DFT results

B3LYP-D4/C-PCM run on intermediate in the aqueous cleavage of the Si-C bond of SiF3-CH2SiH3 (a cluster model of SiC or SiCO) by HF with H3O⁺, 3 further explicit waters, etchant at 1 mol/L, its parts already together, associative path; at this point: adduct finished: distance between the central Si and the leaving C = 1.849 Å
ωB97X-D3(BJ) run on Si(CH3)4 + N2H4 → Si(CH3)3(NHNH2) + CH4 protolysis transition state in the gas phase, singlet path finished: interatomic distance R(Si-C) of the cleaving bond = 2.49 Å, Mayer bond order of the breaking Si–C bond = 0.52, interatomic distance R(H-N) of the cleaving bond = 1.11 Å, Mayer bond order of the breaking H–N bond = 0.66, distance between the Si and N atoms of the bond being made = 1.90 Å, Mayer bond index for the forming Si-N bond = 0.75
ωB97X-D3(BJ) run on the product complex of the gas-phase ligand exchange Mo(CH2CHCH2)Cp(CO)2 + SiCl4 → MoCpCl(CO)2 + SiCl3CH2CHCH2, singlet finished: Si–C separation for the bond created by the reaction = 1.85 Å, Mayer bond order of the Si–C bond formed in the reaction = 1.12
ωB97X-D3(BJ) run on transition state of the gas-phase reaction Ru(C2H5)Cp(CO)2 + Si(OH)3(Si(OH)3) → Ru(Si(OH)3)Cp(CO)2 + Si(OH)3(CH2CH3), singlet path; second reactant: a molecular model of an oxygen vacancy, which is an Si-Si bond; surface modeled: silica finished: distance between the Si and C atoms of the bond being made = 1.91 Å, Mayer bond index for the forming Si-C bond = 0.95